First-principles data

(11-20)-oriented CaYRh4Sn2 surface (#187), 8.9 Å thick by HSE (remark: doubtful: it includes the strain energy of another functional's geometry) -> surface energy γ 1.31 J/m2